| Compound | Symmetry | Case | Functional | Surface energy σ [J/m^2] |
|---|---|---|---|---|
| Ca3LaIn4 | R-3m | (01-18) surface | r²SCAN+rVV10 | 0.8 |
| SrPtIn | Pnma | (101) facet | r²SCAN | 0.7 |